DFT results

Compound	Space group	Case	Theory	Remark	Result
aluminum platinum phosphide (AlPt5P)	P4/mmm, No. 123	-	PBEsol	-	density of states within about 0.2 eV of the Fermi level 0.146 states/eV per atom
TaNbPd2	P4mm	on the lattice of TaVPd2	HSE06	-	density of states within about 0.2 eV of the Fermi level 0.418 states/eV per atom; mean Fermi velocity 5.635 10⁵ m/s
PtNi2Al3 intermetallic	P4/mmm, No. 123	-	HSEsol	-	density of states within about 0.2 eV of the Fermi level 0.297 states/eV per atom
Ba2LiAuAs2	P-6m2	+2% biaxial strain in the (10-10) plane	PBEsol	-	density of states within about 0.2 eV of the Fermi level 0.023 states/eV per atom; energy relative to the unstrained cell 5.994 meV/atom; mean in-plane stress, positive in tension 1.776 GPa
Hf3NbC4	Pm-3m	on the lattice of Hf3ZrC4	PBEsol	-	density of states within about 0.2 eV of the Fermi level 0.208 states/eV per atom
Mg4PtCu	I422	-	BLYP	doubtful	density of states within about 0.2 eV of the Fermi level 0.472 states/eV per atom
PtZnIn2 intermetallic	P63/mmc, No. 194	-	PBEsol	-	density of states within about 0.2 eV of the Fermi level 0.467 states/eV per atom
indium bismuthide	P4/nmm, No. 129	-	rev-vdW-DF2	-	density of states within about 0.2 eV of the Fermi level 0.273 states/eV per atom; mean Fermi velocity 6.378 10⁵ m/s
Y2Ir2Cu	Immm	on the lattice of Y2Ir2Ag	PBEsol	-	density of states within about 0.2 eV of the Fermi level 0.555 states/eV per atom; Drude plasma energy (mean over directions) 3.754 eV; resistivity times mean free path, ρλ (mean over directions) 17.34 10⁻¹⁶ Ω m²
lanthanum gold zinc silicide (La2AuZnSi2)	P-6m2, No. 187	-	PBEsol	-	density of states within about 0.2 eV of the Fermi level 0.893 states/eV per atom
Pd3Cd intermetallic	Pm-3m, No. 221	-	vdW-DF3-opt1	-	density of states within about 0.2 eV of the Fermi level 0.959 states/eV per atom
magnesium platinum tin germanide (Mg4Pt2SnGe)	P-6m2, No. 187	-	HSE06	-	density of states within about 0.2 eV of the Fermi level 0.152 states/eV per atom